Simulation summary

Compound & Case & Functional & Remark & Mean O 1s ΔBE (initial state, same atoms, defective minus defect-free) [eV] \\
\hline
amorphous InGaZnO$_{4}$ with a low mass density of 5.24 g cm⁻³ & 12 O atoms (those within 4 Å of the defect) at an O vacancy holding one H (charge -1; as H on metal; the missing O was bonded to 2 Ga and 1 Zn; nearest metals Ga at 1.8 Å, Ga at 1.9 Å, Zn at 2.4 Å, Zn at 3.1 Å and Zn at 3.3 Å) & r2SCAN meta-GGA & not checked against measurements; a learned potential made the glass; metals trap two of the electrons, and in HSE06 such forms are almost never as stable as charge +1; without the cell's charged background, about 0.2 eV higher per unit of positive charge & 0.24 \\